Simulation summary

Calculations on a substitutional N impurity at the O site complexed with a substitutional Si impurity at the Ga site in β-Ga2O3 [C2/m, #12] (in its lowest form at each charge) with HSE (remark: the pair may not be bound; the supercell may bias an open shell's anisotropy; its two charges lie on unlike sites or axes; not checked against measurements) yield a defect level E(+1/0) − Ev, hydrostatic strain with ΔV/V₀ = -1.5% of 1.907 eV, a defect level E(+1/0) − Ev, hydrostatic strain with ΔV/V₀ = +1.5% of 1.931 eV, a Fermi level above EV at which the stable charge state changes between +1 and 0, with -2% biaxial strain in the (001) plane of 1.855 eV, a Fermi level above EV at which the stable charge state changes between +1 and 0, with +2% biaxial strain in the (001) plane of 1.898 eV, an ε(+1/0) − E_VBM under [100] uniaxial stress at -1% strain of 1.936 eV and an ε(+1/0) − E_VBM under [100] uniaxial stress at +1% strain of 1.900 eV.

Calculations on a Ga atom (bonded to 4 O; 2.37 Å from the defect) at interstitial H (charge -1; as a hydroxyl; nearest metals Ga at 2.4 Å, In at 2.5 Å, Zn at 2.6 Å, In at 2.7 Å and Zn at 2.7 Å) in InGaZnO4 (amorphous, quench rate = 270 K/ps) with r²SCAN (remark: such values missed their lab check; a learned potential made the glass; it may ionize in a larger cell; metals trap two of the electrons, and in HSE06 such forms are almost never as stable as charge +1; includes a lasting rearrangement of the glass) yield a ⁷¹Ga quadrupolar coupling constant C_Q of -22.3 MHz and an electric field gradient asymmetry parameter of 0.78.

Calculations on an ordered monolayer of the alkyne C10H18 (R-C≡CH → RCC* + ½ H2, R = octyl) on bare Cu(111) substrate (3.64 molecules per nm², 1 per cell) with BEEF-vdW on rev-vdW-DF2 geometries (remark: this kind of calculation missed its lab check; such changes were mostly too negative) yield a work function difference (coated minus uncoated) of -1.63 eV.

With r2SCAN+rVV10//rev-vdW-DF2, we obtain for the bond-breaking step RhCl(PF3)2* → Rh(PF3)2* + Cl* on chlorine-precovered rhodium (111), 2.5 Cl nm⁻² (1.57 nm² cell) (remark: the same calculation in rev-vdW-DF2 missed its lab check on clean surfaces' barriers; the slab's lower magnetic state isn't used) a transition-state energy referenced to the vapour-phase reactant of -3.61 eV and a transition-state destabilization relative to the clean surface, both energies referenced to the gas (positive = less stable) of 0.05 eV.